DFT results

DFT-LDA run on SnGeSi (space group C2/m), -1.6% (100) biaxial strain finished: atomic volume = 23.7 A^3/atom